| Compound | Symmetry | Method | Result |
|---|---|---|---|
| Mo3Ga8 | C2/m | DFT (r2SCAN) | nearest-neighbour bond length d(Mo–Ga) 2.54 Å; closest Ga–Ga contact distance 2.62 Å |
| C2H2F3NO | P212121 | r2SCAN+rVV10 shifted to the HSE06 gap | RI (long-wavelength limit) 1.48; ion-clamped dielectric constant 2.18; index of refraction at 589 nm 1.49; optical anisotropy Δn in the long-wavelength limit 0.140; birefringence at 589 nm 0.148; Abbe number 71 |